First-principles data

Si(001)/Ti₅Si₃(10-11) heterointerface with Bi atoms occupying Si sites, 1.69×10¹⁴ per cm²
functional: HSE06
remark: another sort of site lies lower; the contact is strongly strained; a lone dopant may differ; an idealized interface; the same calculation in r2SCAN failed its lab check
relative energy when substituting for Si in the bulk-like region of Si (main interface site = 0): 0.88 eV
energy at the substitutional site in the third Si atomic layer relative to the main interface site: 0.00 eV
ΔE vs. main interface site (Si site, atomic layer 1 of Si): 0.12 eV
ΔE (substituting for Si in bulk Ti₅Si₃, relative to the main interface site): 1.39 eV

PtSe₂/WTeS heterobilayer
functional: r2SCAN+rVV10 with HSE06 band edges
remark: this method failed a lab check: barrier for holes
VBO (WTeS relative to PtSe₂): -0.171 eV

P6₃/m Nb₃Se₄(10-10)/Pca2₁ ZrO₂(100)
functional: r2SCAN+rVV10 with HSE06 band edges
remark: this method failed a lab check: a barrier's change between two metals on one substrate
E_c − E_F at the interface: 0.72 eV
E_F − E_v at the interface: 4.78 eV

P-3m1 HfTe2(0001) on Cmc21 Cs2S3(110)
functional: r2SCAN+rVV10 with HSE06 band edges
remark: this method failed a lab check: a barrier's change between two metals on one substrate
E_c − E_F at the interface: 1.94 eV
E_F − E_v at the interface: 0.47 eV